DFT results

According to PET-OMAD-S (machine-learned potential), Cs2Ca2AsSb [P4mm] has a shear modulus (Hill average) of 10.63 GPa, a Young's modulus (Hill average) of 26.97 GPa, an elastic constant C11 of 39.75 GPa, an elastic constant C12 of 7.28 GPa, an elastic constant C13 of 12.80 GPa and an elastic constant C33 of 29.91 GPa. At the r²SCAN+SOC level, ZnAu2InBa [#119] shows a formation energy of -0.59 eV/atom. According to GGA-PBEsol, Sr2GaSbO6 [I4/m] has a calculated smallest direct gap of 1.639 eV. At the DFT-LDA level, ZrAu2Al [Immm] shows a calculated band gap of 0.00 eV. At the vdW-DF-cx level, Ti2HfS6 [#162] (-1% (0001) biaxial strain) shows an energy relative to the unstrained cell of 2.300 meV/atom and a mean in-plane stress, positive in tension of -1.914 GPa. At the r2SCAN meta-GGA level, AlIn2As2N [#44] shows a density of 5.491 g/cm³, a mean distance to the nearest neighbour of 2.330 Å, a lattice constant a of 3.829 Å, a lattice constant b of 4.045 Å, a lattice constant c of 16.42 Å and a mean distance from the N site to its 4 nearest neighbours of 2.172 Å. According to MACE-MPA-0 (machine-learned potential), In2LaRbBr6 [#146] has a volume of 44.0 Å³/atom. At the r2SCAN meta-GGA level, BiZnCaBaAs [#36] shows a mean distance from As to its 2 nearest neighbours of 2.605 Å.